WC predicts that TlIBr6 in R-3m has a mean atomic volume of 37.0 A^3/atom.
MACE-MPA-0 (machine-learned potential) predicts that Sr2Bi2O2S3 in C2/m, monoclinic has a B0 of 35 GPa.
HSE gives Y2GaAl4Si in Amm2, orthorhombic ((001) plane strained biaxially by -0.75%) a density of states within about 0.2 eV of the Fermi energy of 0.172 states/eV per atom, a strain energy Es of 0.267 meV atom⁻¹ and a mean in-plane stress (negative in compression) of -0.337 GPa.
GGA-PBEsol gives MgTiCdGa in Pmmm a B0 of 87 GPa.